[r²SCAN+rVV10] orthorhombic S3Sb2: energy of a vacancy of S in a face = 1.35 eV
[r²SCAN+rVV10] TlI-type SSn: energy of a vacancy of S in a face = 2.29 eV
[r²SCAN+D4] Pt2S3 (C2/m), element: S: energy of a vacancy of S in a face = 1.12 eV
[r²SCAN+D4] HfS3 (P2_1/m): energy of a vacancy of S in a face = 0.38 eV
[r²SCAN+D4] alpha-GeS: energy of a vacancy of S in a face = 2.32 eV
[r²SCAN+rVV10] anorpiment (As2S3) (P-1): energy of a vacancy of S in a face = 0.75 eV
[r²SCAN+rVV10] GeS3Sn (P2_1/c): energy of a vacancy of S in a face = 1.61 eV
[r²SCAN+rVV10] molybdenite (MoS2) (P6_3/mmc): energy of a vacancy of S in a face = 3.18 eV